First-principles data

interstitial oxygen impurity at an asymmetric coincidence boundary (Σ33, 33.6°) with (-2 -13 5)/(-3 -3 2) planes in bcc molybdenum, site ranked 1 of 90 by stability with a machine-learned interatomic potential (1 = most stable), 0.72 solute atoms/nm² by RPBE (remark: not checked against measurements) -> energy change on moving the solute from its most stable site in bulk Mo to this site (negative if bound) -2.38 eV